Simulation summary

DFT (r2SCAN) run on Ca3GeO (space group Pnma, orthorhombic) finished: total magnetic moment per atom = 0.00 μ_B/atom
r2SCAN+U run on AlTiO2(BO3) (space group P21/c) finished: total magnetic moment per atom = 0.00 μ_B/atom
hybrid DFT (HSE06) run on rock salt MgTe finished: total magnetic moment per atom = 0.00 μ_B/atom
hybrid DFT (HSE06) run on Ag2BeSiTe4 (space group I-4, tetragonal) finished: total magnetic moment per atom = 0.00 μ_B/atom
DFT (r2SCAN) run on HfTa2Nb (space group F-43m, cubic) finished: total magnetic moment per atom = 0.00 μ_B/atom
DFT (r2SCAN) run on Ni3Si2 (space group P21/m, monoclinic) finished: total magnetic moment per atom = 0.00 μ_B/atom
DFT (r2SCAN) run on monoclinic BaBiO3 (space group C2/m) finished: total magnetic moment per atom = 0.00 μ_B/atom
DFT (r2SCAN) run on PdF2-type CoF2 finished: total magnetic moment per atom = 0.00 μ_B/atom
DFT (r2SCAN) run on VOF3 (space group I41/a, tetragonal) finished: total magnetic moment per atom = 0.00 μ_B/atom
r2SCAN+rVV10 run on 2H-LiNbS2 (space group P63/mmc, hexagonal) finished: total magnetic moment per atom = 0.00 μ_B/atom
DFT (r2SCAN) run on Zr13Tc2 (space group I4/m, tetragonal) finished: total magnetic moment per atom = 0.00 μ_B/atom
r2SCAN+U run on La4Ni2HfTiO12 (space group P-1, triclinic) finished: total magnetic moment per atom = 0.00 μ_B/atom
DFT (r2SCAN) run on Ca3Zn3Sb4 (space group I-43d, cubic) finished: total magnetic moment per atom = 0.00 μ_B/atom
DFT (r2SCAN) run on CsGaP (space group Immm, orthorhombic) finished: total magnetic moment per atom = 0.00 μ_B/atom
r2SCAN+rVV10 run on CuScS2 (space group P3m1, trigonal) finished: total magnetic moment per atom = 0.00 μ_B/atom
DFT (r2SCAN) run on Mn4Co8ZnGaSn2 (space group P4/mmm, tetragonal) finished: total magnetic moment per atom = 1.32 μ_B/atom
r2SCAN+rVV10 run on CuGaGe2P4 (space group I-42m, tetragonal) finished: total magnetic moment per atom = 0.00 μ_B/atom
DFT (r2SCAN) run on Sn2Sb2Te2Se3 (space group P-3m1, trigonal) finished: total magnetic moment per atom = 0.00 μ_B/atom
DFT (r2SCAN) run on Os2N (space group P63/mmc) finished: total magnetic moment per atom = 0.00 μ_B/atom
hybrid DFT (HSE06) run on CaCuTiNbO6 (space group R3) finished: total magnetic moment per atom = 0.00 μ_B/atom
r2SCANh run on Ga2Al6P6S3 (space group Cmc21) finished: total magnetic moment per atom = 0.00 μ_B/atom
DFT (r2SCAN) run on BaLaThCu2AuBi4 (space group Cc, monoclinic) finished: total magnetic moment per atom = 0.00 μ_B/atom
r2SCAN+rVV10 run on TiNF (space group P4/nmm, tetragonal) finished: total magnetic moment per atom = 0.00 μ_B/atom
r2SCAN+rVV10 run on CdGa4Bi4S (space group R3m) finished: total magnetic moment per atom = 0.00 μ_B/atom